{"formula": "low-density a-InGaZnO4 (ρ = 5.24 g/cm³)", "case": "O atom (bonded to 1 In, 1 Ga and 1 Zn; 2.92 Å from the defect) at interstitial H (charge +1; as a hydroxyl; nearest metals In at 2.6 Å, In at 2.7 Å, Ga at 3.0 Å, Ga at 3.1 Å and Zn at 3.1 Å)", "xc": "DFT-r2SCAN", "remark": "not checked against measurements; a learned potential made the glass; without the cell's charged background, about 0.2 eV higher per unit of positive charge; with the core hole its sign may differ", "initial-state chemical shift of the O 1s binding energy from its mean in the defect-free film [eV]": -0.07, "initial-state oxygen 1s core-electron binding energy minus that of the same atom without the defect [eV]": 0.04}